Benchmark for Au2HfAl (Fm-3m)

Lattice constant a: calculated: optB88-vdW 6.611 Å; hybrid DFT (HSE06) 6.566 Å; MS2 6.527 Å; vdW-DF-cx 6.547 Å; B3LYP 6.668 Å; RPBE 6.669 Å; DFT (r2SCAN) 6.572 Å; PBE0 6.581 Å; DFT (PBEsol) 6.532 Å; r2SCAN+D4 6.556 Å; DFT (LDA) 6.488 Å; AM05 6.529 Å; HSEsol 6.531 Å; DFT (PBE) 6.617 Å | measured: 6.55 Å (Cu2AlMn type, from two-phase alloy of this nominal composition, X-ray powder diffraction)